Computed values

With r²SCAN+SOC, we obtain for n-type carriers in tetragonal BiGa₂S₄ (P4/nnc) a Seebeck coefficient at 900 K and a carrier concentration of 1e+18 cm⁻³ of -715 μV/K, a Seebeck coefficient at 900 K and a carrier concentration of 1e+19 cm⁻³ of -517 μV/K, a Seebeck coefficient at 900 K and a carrier concentration of 1e+20 cm⁻³ of -317 μV/K and a Seebeck coefficient at 900 K and a carrier concentration of 1e+21 cm⁻³ of -106 μV/K.
With HSE06+SOC, we obtain for n-type carriers in monoclinic YSnF₇ (P2₁/c) a Seebeck coefficient at 900 K and a carrier concentration of 1e+18 cm⁻³ of -604 μV/K, a Seebeck coefficient at 900 K and a carrier concentration of 1e+19 cm⁻³ of -407 μV/K, a Seebeck coefficient at 900 K and a carrier concentration of 1e+20 cm⁻³ of -216 μV/K and a Seebeck coefficient at 900 K and a carrier concentration of 1e+21 cm⁻³ of -54 μV/K.
With r²SCAN+SOC, we obtain for n-type carriers in rhombohedral BaTa₂O₃(AsO₄)₂ (R3̄m) a Seebeck coefficient at 900 K and a carrier concentration of 1e+18 cm⁻³ of -643 μV/K, a Seebeck coefficient at 900 K and a carrier concentration of 1e+19 cm⁻³ of -446 μV/K, a Seebeck coefficient at 900 K and a carrier concentration of 1e+20 cm⁻³ of -254 μV/K and a Seebeck coefficient at 900 K and a carrier concentration of 1e+21 cm⁻³ of -132 μV/K.
With r²SCAN+SOC, we obtain for holes in monoclinic silica (SiO₂) (Cc) a Seebeck coefficient at 900 K and a carrier concentration of 1e+18 cm⁻³ of 828 μV/K, a Seebeck coefficient at 900 K and a carrier concentration of 1e+19 cm⁻³ of 630 μV/K, a Seebeck coefficient at 900 K and a carrier concentration of 1e+20 cm⁻³ of 431 μV/K and a Seebeck coefficient at 900 K and a carrier concentration of 1e+21 cm⁻³ of 232 μV/K.
Calculations on n-type carriers in tetragonal Zn₂OSe (I4̄2d) with r²SCAN+SOC yield a Seebeck coefficient at 900 K and a carrier concentration of 1e+18 cm⁻³ of -386 μV/K, a Seebeck coefficient at 900 K and a carrier concentration of 1e+19 cm⁻³ of -200 μV/K and a Seebeck coefficient at 900 K and a carrier concentration of 1e+20 cm⁻³ of -70 μV/K.
Calculations on holes in Ba2S3 (I41md) with r²SCAN+SOC yield a Seebeck coefficient at 900 K and a carrier concentration of 1e+18 cm⁻³ of 731 μV/K, a Seebeck coefficient at 900 K and a carrier concentration of 1e+19 cm⁻³ of 533 μV/K, a Seebeck coefficient at 900 K and a carrier concentration of 1e+20 cm⁻³ of 334 μV/K and a Seebeck coefficient at 900 K and a carrier concentration of 1e+21 cm⁻³ of 138 μV/K.
With r²SCAN+SOC, we obtain for electrons in BiI3 (P-31m) a Seebeck coefficient at 900 K and a carrier concentration of 1e+18 cm⁻³ of -541 μV/K, a Seebeck coefficient at 900 K and a carrier concentration of 1e+19 cm⁻³ of -347 μV/K, a Seebeck coefficient at 900 K and a carrier concentration of 1e+20 cm⁻³ of -174 μV/K and a Seebeck coefficient at 900 K and a carrier concentration of 1e+21 cm⁻³ of -75 μV/K.
With r²SCAN+SOC, we obtain for holes in beta-Sr2SiO4 (P21/c) (remark: The holes are so heavy that they may hop rather than move in bands, which the calculation assumes) a Seebeck coefficient at 900 K and a carrier concentration of 1e+18 cm⁻³ of 831 μV/K, a Seebeck coefficient at 900 K and a carrier concentration of 1e+19 cm⁻³ of 633 μV/K, a Seebeck coefficient at 900 K and a carrier concentration of 1e+20 cm⁻³ of 435 μV/K and a Seebeck coefficient at 900 K and a carrier concentration of 1e+21 cm⁻³ of 238 μV/K.
Calculations on holes in hexagonal CaAgBi (P6₃/mmc) with HSE06+SOC yield a Seebeck coefficient at 900 K and a carrier concentration of 1e+18 cm⁻³ of -67 μV/K, a Seebeck coefficient at 900 K and a carrier concentration of 1e+19 cm⁻³ of -66 μV/K, a Seebeck coefficient at 900 K and a carrier concentration of 1e+20 cm⁻³ of -46 μV/K and a Seebeck coefficient at 900 K and a carrier concentration of 1e+21 cm⁻³ of 41 μV/K.
Calculations on n-type carriers in trigonal scandium tellurate (Sc₂TeO₆) (P321) with HSE06+SOC yield a Seebeck coefficient at 900 K and a carrier concentration of 1e+18 cm⁻³ of -631 μV/K, a Seebeck coefficient at 900 K and a carrier concentration of 1e+19 cm⁻³ of -433 μV/K, a Seebeck coefficient at 900 K and a carrier concentration of 1e+20 cm⁻³ of -242 μV/K and a Seebeck coefficient at 900 K and a carrier concentration of 1e+21 cm⁻³ of -92 μV/K.
Calculations on holes in orthorhombic Ag₂ZnAlF₇ (Imma) with HSE06+SOC (remark: The holes are so heavy that they may hop rather than move in bands, which the calculation assumes) yield a Seebeck coefficient at 900 K and a carrier concentration of 1e+18 cm⁻³ of 852 μV/K, a Seebeck coefficient at 900 K and a carrier concentration of 1e+19 cm⁻³ of 653 μV/K, a Seebeck coefficient at 900 K and a carrier concentration of 1e+20 cm⁻³ of 455 μV/K and a Seebeck coefficient at 900 K and a carrier concentration of 1e+21 cm⁻³ of 254 μV/K.
With HSE06+SOC, we obtain for electrons in Cu2AlBS4 (I-4) a Seebeck coefficient at 900 K and a carrier concentration of 1e+18 cm⁻³ of -575 μV/K, a Seebeck coefficient at 900 K and a carrier concentration of 1e+19 cm⁻³ of -379 μV/K, a Seebeck coefficient at 900 K and a carrier concentration of 1e+20 cm⁻³ of -210 μV/K and a Seebeck coefficient at 900 K and a carrier concentration of 1e+21 cm⁻³ of -109 μV/K.